{"formula": "AlB2-type vanadium diboride", "xc": "r2SCAN meta-GGA", "elastic constant C13 [GPa]": 125.6, "elastic constant C33 [GPa]": 512.5, "elastic constant C44 [GPa]": 231.8, "Poisson's ratio (Voigt–Reuss–Hill average)": 0.167, "v_L (polycrystal) [km/s]": 11.10, "transverse elastic wave velocity in the polycrystal [km/s]": 7.020}